DFT results

[rev-vdW-DF2] Ge₄S₂SeTe [No. 6], -1% biaxial strain parallel to (001): cell volume per atom = 23.2 A^3/atom
[PET-OMat-S (machine-learned potential)] CuScSe2 [I-42d]: cell volume per atom = 24.6 A^3/atom